First-principles data

When HfO2 (polar orthorhombic, Pca2_1) co-doped with Gd on 6.25% and Ti on 3.12% of cation sites, with charge-compensating vacancies on 1.56% of the O sublattice (zero stress, one Hf29Gd2TiO63 SQS supercell, coherent switching, oxygen moving across the cation planes, Pbcm pathway) is calculated with PBEsol (remark: the same calculation in r2SCAN+rVV10 missed its lab check; real films switch at far lower fields), the homogeneous-switching coercive field from the path's steepest slope, forward is 17.1 MV/cm and the Ec,int from the path's maximum slope, backward direction is 19.4 MV/cm.